vdW-DF-cx predicts that tetragonal NiPtW in I4mm, tetragonal has an electronic density of states near the Fermi level (within about 0.2 eV) of 0.868 states/eV per atom and a Fermi velocity averaged over the Fermi surface of 3.831 10⁵ m/s. r²SCAN predicts that a (110)-cut slab of Cu5Mg (roughly 10 Å in thickness, a {311} face of the cubic parent, outermost copper substituted with gold) has an electronic density of states near the Fermi level (within about 0.2 eV) of 0.261 states/eV per atom. BLYP predicts that the orthorhombic AuSr2 (001) surface in Pnnm, orthorhombic (4.5 Å thick film) has an electronic density of states near the Fermi level (within about 0.2 eV) of 0.877 states/eV per atom. HSE06 predicts that the hexagonal InLaPdPt (11-20) surface in P-6m2, hexagonal (9.2 Å thick film) has an electronic density of states near the Fermi level (within about 0.2 eV) of 0.523 states/eV per atom. v2-sregTM gives the tetragonal AlBaPdSi2 (100) surface in I-4m2, tetragonal (4.3 Å thick film) an electronic density of states near the Fermi level (within about 0.2 eV) of 0.312 states/eV per atom. HSE06 gives the (110) surface of CoNiZnGe in F-43m (4.0 Å film) an electronic density of states near the Fermi level (within about 0.2 eV) of 0.333 states/eV per atom, an electron spin polarization in an energy window around E_F of -4.03 % and a largest atomic spin magnetic moment of 1.908 μ_B. HSE06 predicts that the tetragonal GaGeIr2La (100) surface in P4/nmm, tetragonal (12.6 Å thick film) has an electronic density of states near the Fermi level (within about 0.2 eV) of 0.404 states/eV per atom. HSE06 predicts that CaPtAl in P4/nmm has an electronic density of states near the Fermi level (within about 0.2 eV) of 0.407 states/eV per atom.